Simulation summary

2H-aluminium nitride, Al vacancy paired with Al-site Zn, global-minimum configuration found for each charge state by DD-r²SCAN (remark: the spin is unsure; not checked against measurements) → V_rel (q = 0) 9.5 Å3, rate of change of formation energy with (001) in-plane biaxial tensile strain at charge 0 -202 meV/%, strain derivative of the defect formation energy under uniaxial tension along [100], charge state 0 -72 meV/%
beta-gallia (C2/m), O self-interstitial paired with Ga-site Sn, charge 0, spin 1/2, on the Ga site with 6 O at a mean 2.00 Å, about C1 symmetry, nucleus: O with 3 Ga at 1.84 to 1.93 Å, 2.15 Å from the atom with the most spin by HSE06 hybrid DFT (remark: this charge is never the stable one) → ¹⁷O A-tensor eigenvalue of smallest magnitude -26.9 MHz, ¹⁷O principal hyperfine coupling constant (middle by magnitude) -27.7 MHz, oxygen-17 hyperfine interaction tensor eigenvalue farthest from zero -116 MHz, A_iso^core(¹⁷O) 24.6 MHz
clean La₂O₃(0001) (hexagonal polymorph), etch step SF4(g) → F (on 3 La) + SF3 (on 2 La and 1 O), with the surface's La-O formed (SF4 breaking its S-F bond), simulation cell of 1.20 nm² by r²SCAN+rVV10 → vacuum-aligned HOMO level of the starting slab -5.80 eV, E_LUMO − E_vac of the slab before reaction -1.34 eV, shift in the cell's outward dipole moment in the adsorbed-product state, referenced to the surface before the step -0.58 e Å
beryllium telluride (F4̄3m), tensile axis ∥ [110], all other σij = 0 by r2SCAN meta-GGA → E (small strain) 107 GPa
In-Ga-Zn oxide (amorphous, 1:4:1 metal atomic ratio), O atom (bonded to 1 In and 2 Ga; 2.91 Å from the defect) at interstitial H (charge +1; as a hydroxyl; nearest metals Ga at 2.3 Å, Ga at 2.4 Å, Ga at 2.7 Å, Ga at 3.0 Å and Ga at 3.0 Å) by r2SCAN meta-GGA (remark: such values missed their lab check; a learned potential made the glass) → ¹⁷O NMR quadrupolar coupling parameter C_Q 5.40 MHz, EFG asymmetry parameter η 0.33
otherwise clean Si(001)-2×1, with one C atom in the nearest like top site that isn't bonded to the site, reaction SiH2Cl* → SiHCl* + H* (decomposition of an adsorbed fragment; the group's H moves to a surface Si atom that is three or more bonds from its site, and its Si atom bonds to a surface C atom that is two bonds from its site) at the two atoms of one dimer (Si-SiH2Cl and Si-Cl), 2.36 nm² cell by transition-state theory on HSE06-D3(BJ)//r²SCAN+rVV10 (remark: r2SCAN+rVV10 missed its lab check on barriers; a lower path may exist; its electronic state is in doubt; the reference surface relaxed to a lower form) → log10 k (k in s⁻¹) at 400 °C 0.7, log10 k (k in s⁻¹) at 600 °C 3.4
free-standing ZrO₂ slab (parent phase: polar orthorhombic Pca21, orientation: (100), cation layers: 6), polar axis c, bare 1×2 supercell (51 Å²), 1 Al_Zr and 1 F_O in the outermost cation layer by r²SCAN+rVV10 (remark: not checked against measurements; the doped film is only metastable) → E_sol(Al) per Al, corundum and HF absorbed, monoclinic ZrO₂ and H₂O expelled -1.524 eV per Al, dopant-induced shift in the vacuum-level step ΔE_vac (dopant side minus far side) 0.78 eV
α-quartz silicon dioxide, Si-site Hf paired with Si-site C, charge +1, spin 1/2, about C1 symmetry, nucleus: C with 3 O at 1.25 to 1.30 Å, part of the defect, 2.6 Å from the atom with the most spin by r²SCAN on HSE06 geometries → local spin population from Voronoi analysis 0.001 electrons
second intermediate in the aqueous cleavage of the Ge-Ge bond of Ge(GeH3)2(OH)-GeH3 (a cluster model of germanium) by water (helped by NH3), 3 further explicit waters, etchant at 1 mol/L, associative path; at this point: with the bond broken and a new group on the center by ωB97M-V/SMD//B3LYP-D4 → charge of the central Ge in Knizia's intrinsic atomic orbital scheme 0.89 e, net atomic charge of the leaving Ge from IAO population analysis -0.39 e
amorphous In-Zn oxide (In:Zn = 1:3), O atom (neighbours Zn at 1.91 Å (which has 4 O), Zn at 1.94 Å (3 O), Zn at 2.00 Å (3 O), In at 2.16 Å (5 O); 2.59 Å from the defect) at an O vacancy holding one H (charge +1; as H on metal; the missing O was bonded to 1 In and 3 Zn; nearest metals Zn at 2.0 Å, Zn at 2.1 Å, In at 2.4 Å, Zn at 2.8 Å and Zn at 3.4 Å) by HSE06 ΔSCF on r²SCAN geometries (remark: not checked against measurements; a learned potential made the glass; without the cell's charged background, about 0.2 eV higher per unit of positive charge) → O 1s core-level shift (CLS) from the mean O binding energy in the pristine film 0.31 eV
amorphous ZrF₄ model, top Zr atom (originally bonded to 6 F) carrying 1 C2H5 (the surface has 1 F fewer), surface area of 1.39 nm² per cell by r²SCAN+rVV10 (remark: one site of one small amorphous model) → atomic charge of Zr from Bader analysis 2.62 e, total net charge on the ligands (Bader) -0.33 e, outward shift of the Zr atom -0.01 Å, shortest Zr–surface bond length 2.14 Å, number of remaining Zr–surface bonds 5
amorphous gallium zinc oxide with an atomic Ga:Zn ratio of 1:1, Ga atom (neighbours O at 1.87, 1.89, 1.92, 1.95 and 2.19 Å; nearest metal Zn at 2.85 Å; 4.44 Å from the defect) at an O vacancy holding one H (charge 0; as H on metal; the missing O was bonded to 2 Ga and 1 Zn; nearest metals Ga at 1.8 Å, Ga at 1.8 Å, Ga at 3.5 Å, Zn at 3.6 Å and Zn at 3.6 Å) by LAK on r²SCAN geometries (remark: a learned potential made the glass; this form is never the stable one in HSE06) → integrated s spin density within the atom's PAW sphere 0.002 electrons, l = 1 projected spin population in the atom's PAW augmentation sphere 0.000 electrons, net spin of d character in the atom's projector augmented-wave sphere 0.000 electrons
the reaction 5 Al(CH3CH(CH2)CH3)3(g) + Ni(tmeda)Cl2(g) → NiAl3(s) + 2 AlCl(g) + 11 CH3C(CH2)CH3(g) + 6 CH3CCH(g) + C2H2(g) + 2 HCN(g) + 35/2 H2(g), tmeda: tetramethylethylenediamine by rev-vdW-DF2 (remark: this method missed its lab check, putting depositions too far uphill) → reaction energy (electronic) 31.15 eV, reaction free energy at 200 °C with each gas at 1 bar 2.64 eV, reaction free energy at 300 °C with each gas at 1 bar -2.27 eV, reaction free energy at 400 °C with each gas at 1 bar -7.19 eV
IrSi (Pnma), free-standing 0.83 nm thick (101) film, 12 atomic layers, both faces Ir-terminated and cut 0.21 Å above the next Si layer by PBEsol on rescaled r²SCAN geometries (remark: functionals differ widely on its moments) → density of states at the Fermi level 0.543 states/(eV atom)
amorphous InGaZnO₄ with a low mass density of 5.24 g cm⁻³, Ga atom (neighbours O at 1.83, 1.83 and 1.84 Å; nearest metal Zn at 2.89 Å; 1.68 Å from the defect) with the most spin in its sphere at an O vacancy with one H 2.5 Å away (charge 0; as H on metal; the missing O was bonded to 1 Ga and 2 Zn; the metals nearest to the vacant site are Ga at 1.7 Å, Zn at 1.8 Å, Zn at 2.2 Å, Ga at 3.5 Å and Zn at 3.6 Å) by r2SCAN meta-GGA (remark: not checked against measurements; a learned potential made the glass; this method's Ga and In couplings were 30 to 70% too small in two measured radicals; the isotropic part lacks core polarization; this form is never the stable one in HSE06) → ⁶⁹Ga Fermi-contact hyperfine constant 1025 MHz, gallium-69 principal hyperfine value of least magnitude 967 MHz, intermediate-magnitude principal value of the ⁶⁹Ga hyperfine tensor 968 MHz, largest-magnitude ⁶⁹Ga A-tensor principal component 1140 MHz
H-terminated Si(001)-(2×1) except at the reaction site, reaction GeCl4(g) → GeCl3* + Cl* (dissociative adsorption) at neighbouring atoms of two dimers in one row (bare Ge and bare Ge), A = 2.36 nm² per surface cell by RPBE//r²SCAN+rVV10 (remark: r2SCAN+rVV10 missed its lab check on barriers; a lower path may exist) → barrier of the reverse reaction, largest rise from a local minimum to a saddle point 2.36 eV
diamond-cubic germanium, substitutional S atom paired with a substitutional C atom, at the measured lattice, charge +1, spin 1/2, about C3v symmetry, nucleus: Ge with 4 Ge at 2.45 Å, 5.76 Å from the atom with the most spin, mean of 3 alike by DD-PBE0 on HSE06 geometries (remark: the isotropic part lacks core polarization) → ⁷³Ge Fermi contact hyperfine interaction -3.49 MHz, b(⁷³Ge) (hyperfine tensor with A∥ = a + 2b) -0.88 MHz
platinum dialuminide (Fm3̄m), dissolved Sb, chemical-potential range limited by precipitation of the pure elements or by vacancies forming spontaneously, without other compounds as competing phases by r2SCAN meta-GGA (remark: this method missed its lab check) → activation energy for Al-vacancy-mediated diffusion at equilibrium under Pt-rich conditions, referenced to the most stable site 2.08 eV, Q (V_Al mechanism, equilibrium, Al-rich, from the most stable site) 4.94 eV
reconstructed clean β-Si₃N₄(0001) surface after adsorption of 0.7 HF molecules per nm², surface area of 1.50 nm² per cell by r²SCAN+rVV10 → number of broken back bonds per cell 0
Si(100)-(2×1):F with one F per dimer atom, etch step (*Ge)(*Si)(*SiF)SiF + F2(g) → (*Si)(*SiF)SiF2 + *GeF (F2 breaking the Si-Ge back bond; Ge in place of one of the site's Si neighbours), simulation cell of 1.18 nm² by r²SCAN+rVV10 (remark: its k-points omit Γ, so the gap may be too wide) → vacuum-aligned HOMO level of the starting slab -6.75 eV, E_LUMO − E_vac of the slab before reaction -5.32 eV, vacuum-aligned highest occupied level of the product slab, free of gaseous products -6.99 eV, lowest unoccupied energy level of the slab relative to vacuum after the reaction step and removal of any gaseous product -5.35 eV
near-interfacial V_O defect with one F atom added, a-HfO₂ on a-Al₂O₃, 0.9 Å deep in a-Al₂O₃, measured from interface 1 by HSE06 hybrid DFT (remark: one site in one model; a lower structure may be missing; not checked against measurements) → EB, positive when bound, relative to interstitial F 5.5 Å deep in amorphous Al₂O₃, EF = E_VBM of amorphous HfO₂ 2.81 eV, Eb (positive if bound) vs. interstitial F 5.5 Å into amorphous Al₂O₃, EF at mid-gap of amorphous HfO₂ 2.81 eV
gas-phase reaction CF2C(OH)CHC(CF3)OH → CF2C(O)CHC(CF3)OH + H by a collision-limit estimate on ωB97M-V//PBE0-D3(BJ) with Lindemann falloff (remark: not checked against measurements) → upper-limit log10 k (k in s⁻¹) at 300 °C with 100 Pa of N₂ as bath gas -10.5
In-Ga-Zn oxide (amorphous, 2:3:1 metal atomic ratio), Ga atom (neighbours O at 1.80, 1.88 and 1.92 Å; H at 1.63 Å; nearest metal In at 2.97 Å; 1.63 Å from the defect) at interstitial H (charge -1; as H on metal; nearest metals Ga at 1.6 Å, In at 2.0 Å, Zn at 3.0 Å, Ga at 3.1 Å and In at 3.5 Å) by r²SCAN ΔSCF (remark: not checked against measurements; a learned potential made the glass; usually not the lowest form at this charge; includes a lasting rearrangement of the glass; without the cell's charged background, about 0.2 eV higher per unit of positive charge) → Ga 2p core-level shift (CLS) from the mean Ga binding energy in the pristine film -0.45 eV
cubic gallium(III) phosphide, Ga-site Hf, spin magnetic moments of 1 and 2 μB in charge states 0 and -1, respectively by HSE06 + one-dimensional multiphonon theory (remark: such values missed their lab check badly, and real capture can be far faster) → σn(T = 300 K) for direct multiphonon capture of an electron at a defect of charge 0 1.7e-15 cm², σn(T = 150 K) for direct multiphonon capture of an electron at a defect of charge 0 1.8e-15 cm², σn(T = 450 K) for direct multiphonon capture of an electron at a defect of charge 0 1.6e-15 cm², electron capture coefficient Cn at room temperature by direct multiphonon capture, initial charge state 0 3.3e-08 cm³/s, Ea of the electron capture cross section around 300 K, defect initially in charge state 0 0.00 eV